First-principles data

- H2 adsorbed on Ru(0001) precovered with 3.9 C2H5 per nm², 1.02 nm² cell: optB88-vdW//rev-vdW-DF2 (remark: the same calculation in rev-vdW-DF2 missed its lab check on clean surfaces; an adsorbed state may be short-lived; it may split as it lands) E<sub>ads</sub> − E<sub>ads</sub>(clean surface), positive if weaker 0.04 eV
- Ca-substituted polar orthorhombic HfO<sub>2</sub> with Ca on 3.12% of cation sites and 1.56% of the O sites vacant to compensate it, (111) layer biaxially strained by +3%, one Hf<sub>31</sub>CaO<sub>63</sub> quasirandom cell, no configurational averaging: PBEsol (remark: not checked against measurements) cell length a 5.299 Å, lattice constant b 5.086 Å, lattice constant c 5.105 Å
- C (space group Fd-3m), shear plane (110), shear direction [001], remaining stresses zero: r2SCAN d(C–C) (most elongated C–C bond, shear strain γ = 17.5%) 1.739 Å, d(C–C) (most elongated C–C bond, shear strain γ = 19.2%) 1.783 Å, d(C–C) (most elongated C–C bond, shear strain γ = 20.1%) 1.814 Å
- Cl⁻ + Si(SiH<sub>3</sub>)Cl<sub>2</sub>⁺ ion-pair channel of gas-phase Si(SiH<sub>3</sub>)Cl<sub>3</sub> under electron impact: B2GP-PLYP-D3(BJ)//ωB97X-D3(BJ) (remark: not checked against measurements) 0 K thermochemical threshold energy 8.25 eV